Computed values

According to r2SCAN+rVV10 with HSE06 band edges, the InGaAs2 (100) [zincblende (110)]/BiSe2 (100) heterojunction has a VBM of InGaAs2 relative to BiSe2 of 0.06 eV and a CBM of InGaAs2 relative to BiSe2 of -0.09 eV. According to HSE06 + spin-orbit coupling, electrons in CeLi2P2 (P-3m1, no. 164) (remark: The electrons are so heavy that they may hop rather than move in bands, which the calculation assumes) has a thermoelectric power (TEP) at 300 K with doping of 1e+18 per cubic centimetre of -748 uV/K, a thermoelectric power (TEP) at 300 K with doping of 1e+19 per cubic centimetre of -550 uV/K, a thermoelectric power (TEP) at 300 K with doping of 1e+20 per cubic centimetre of -354 uV/K and a thermoelectric power (TEP) at 300 K with doping of 1e+21 per cubic centimetre of -175 uV/K. At the r2SCAN meta-GGA level, Pt3AuB (C2/m) shows a V_zz at the Au nucleus of 11.7 ×10²¹ V/m², an EFG asymmetry parameter η at the Au site of 0.00, a magnitude of e²qQ/h at the Au site of 155 MHz, a maximum gold nuclear quadrupole resonance (NQR) frequency of 77.6 MHz and a V_zz at the B nucleus of -0.37 ×10²¹ V/m². At the r2SCAN meta-GGA level, Mn2NiAuN (P4/mmm) shows a V_zz at the Au nucleus of -6.83 ×10²¹ V/m², an EFG asymmetry parameter η at the Au site of 0.00, a magnitude of e²qQ/h at the Au site of 90.3 MHz and a maximum gold nuclear quadrupole resonance (NQR) frequency of 45.2 MHz. At the r2SCAN meta-GGA level, B6Co23 (Fm-3m, no. 225) shows a ħω of the lowest plasmon of 17.41 eV. At the r2SCAN + spin-orbit coupling level, 1T-MnSe2 (P-3m1, no. 164) shows a m_orb(Mn) for M ∥ c of 0.029 Bohr magnetons, a m_orb(Se) for M ∥ c of 0.017 Bohr magnetons, a Mn orbital moment for magnetization along the a axis of 0.026 Bohr magnetons and a Se orbital moment for magnetization along the a axis of 0.015 Bohr magnetons. According to HSE06 + spin-orbit coupling, PdP2 (C2/c) has a Seebeck coefficient S (undoped, DOS scattering, 600 K) of -778 uV/K and a Seebeck coefficient S (undoped, DOS scattering, 900 K) of -499 uV/K. At the r2SCAN meta-GGA level, O12Ru2Y5 (C2/m, no. 12) shows a maximum spin moment within an atomic sphere of 1.34 Bohr magnetons. At the r2SCAN + spin-orbit coupling level, holes in hexagonal In2S4Zn (P-3m1, no. 164) (remark: The undoped crystal's own electrons and holes change the coefficient by 10 μV/K or more up to 10¹⁹ per cm³ at 600 K and up to 10²⁰ at 900 K, and the second set's often at heavier doping and lower temperature too. Those values, of which some even have their sign reversed, hang on the gap, and on giving electrons and holes the same relaxation time. r2SCAN usually makes a gap too narrow. HSE06 gives these bands a gap of 1.00 eV) shows a maximum power factor per unit relaxation time (PF/τ) at 300 K of 8.9 ×10¹⁰ W/(m K² s), a maximum power factor per unit relaxation time (PF/τ) at 600 K of 15 ×10¹⁰ W/(m K² s) and a maximum power factor per unit relaxation time (PF/τ) at 900 K of 22 ×10¹⁰ W/(m K² s). According to r2SCAN meta-GGA, CIrPtY2 (P4/mmm, no. 123) has a V_zz at the Pt nucleus of 4.80 ×10²¹ V/m² and an EFG asymmetry parameter η at the Pt site of 0.00. According to r2SCAN meta-GGA, MnNbV (Imma, no. 74) has a Curie-Weiss temperature θ_CW of -181 K, a bandwidth of the spin-wave dispersion of 1010 meV, a maximum magnon propagation speed of 55 km s⁻¹ and a lowest magnon velocity of 36 km s⁻¹. At the r2SCAN meta-GGA level, CaIr2Ti (P4/mmm, no. 123) shows a V_zz at the Ir nucleus of 13.7 ×10²¹ V/m², an EFG asymmetry parameter η at the Ir site of 0.00, a magnitude of e²qQ/h at the Ir site of 269 MHz and a maximum iridium nuclear quadrupole resonance (NQR) frequency of 135 MHz.